First-principles data

1. hydroxylated α-Al2O3(0001) slab carrying 15.3 bridging OH groups per square nanometre, reaction O-H* + SiMeCl3 → O-SiMeCl2* + HCl (first ligand exchange), A_cell = 1.37 nm²: r2SCAN+rVV10 vacuum-aligned highest occupied eigenvalue of the initial slab -5.57 eV, vacuum-referenced LUMO level of the slab prior to the reaction -0.60 eV, energy of the slab's highest occupied state with respect to vacuum after reaction and desorption of any gaseous byproduct -6.03 eV, energy of the slab's lowest unoccupied state relative to the vacuum level after reaction and removal of any gas-phase product -0.84 eV
2. otherwise Cl-terminated Si(001)-(2×1), reaction F* + H* → HF(g) (recombinative desorption) at the two atoms of one dimer (Si-F and Ge-H), A_cell = 2.36 nm²: r2SCAN+rVV10 (remark: its k-points omit Γ, so the gap may be too wide) vacuum-aligned highest occupied eigenvalue of the initial slab -6.34 eV, vacuum-referenced LUMO level of the slab prior to the reaction -4.50 eV, energy of the slab's highest occupied state with respect to vacuum after reaction and desorption of any gaseous byproduct -6.19 eV
3. OH-terminated α-cristobalite SiO2(101) with 4.9 OH nm⁻² as single silanols, reaction O-Zr(NMe2)2(OH)* + H2O → O-Zr(NMe2)(OH)2* + HNMe2 (co-reactant's ligand exchange; following O-H* + Zr(NMe2)4 → O-Zr(NMe2)3* + HNMe2 and then O-Zr(NMe2)3* + H2O → O-Zr(NMe2)2(OH)* + HNMe2; the grafted Zr is bonded to one O and one OH of the surface), A_cell = 1.63 nm²: r2SCAN+rVV10 energy of the slab's highest occupied state with respect to vacuum after reaction and desorption of any gaseous byproduct -5.60 eV, energy of the slab's lowest unoccupied state relative to the vacuum level after reaction and removal of any gas-phase product -1.55 eV, Δμ_z per cell (z outward, surface after the step minus surface before, any gaseous product removed) 0.01 e Å
4. H-terminated Ge(110) (one H per surface Ge atom), etch step (*Ge)(*GeH)2Ge(OH) + H2O(g) + NH3(g) → (*GeH)2Ge(OH)2 + *GeH + NH3(g) (H2O breaking the Ge-Ge back bond, with NH3 as the proton's relay), A_cell = 1.36 nm²: r2SCAN+rVV10 (remark: its k-points omit Γ, so the gap may be too wide) pre-reaction highest occupied energy level of the slab with respect to vacuum -5.12 eV, E_LUMO − E_vac of the slab before reaction -3.00 eV, E_HOMO − E_vac of the slab (after the step, any gaseous product desorbed) -5.07 eV, lowest unoccupied energy level of the slab relative to vacuum after the reaction step and removal of any gaseous product -2.93 eV
5. clean Si(100) with a buckled-dimer p(2×2) reconstruction, reaction Sn(NMe2)4 → Sn(NMe2)3* + NMe2* (dissociative adsorption), A_cell = 1.18 nm²: r2SCAN+rVV10 (remark: its k-points omit Γ, so the gap may be too wide) vacuum-aligned highest occupied eigenvalue of the initial slab -5.35 eV, vacuum-referenced LUMO level of the slab prior to the reaction -4.91 eV
6. pristine (001) facet of monoclinic-phase ZrO2, etch step *ZrCl3 + *O + HCl(g) → *ZrCl3-Cl + *O-H (HCl splitting its H-Cl bond; once the site has reacted with 3 HCl), A_cell = 1.07 nm²: r2SCAN+rVV10 (remark: the surface is metastable, as it has a lower form) pre-reaction highest occupied energy level of the slab with respect to vacuum -7.73 eV, E_LUMO − E_vac of the slab before reaction -3.78 eV
7. β-Si3N4(0001) with NH2 at 6.0 × 10¹⁴ cm⁻² and NH at 6.0 × 10¹⁴ cm⁻², reaction N-SiH2(NEt2)* + N2H4 → N-SiH2(NHNH2)* + HNEt2 (co-reactant's ligand exchange; following N-H* + SiH2(NEt2)2 → N-SiH2(NEt2)* + HNEt2; the grafted Si is bonded to one NH of the surface), A_cell = 1.50 nm²: r2SCAN+rVV10 vacuum-aligned highest occupied eigenvalue of the initial slab -4.36 eV, vacuum-referenced LUMO level of the slab prior to the reaction -0.57 eV, surface-normal dipole of the simulation cell at the TS minus that of the surface before reaction (positive outwards) -0.01 e Å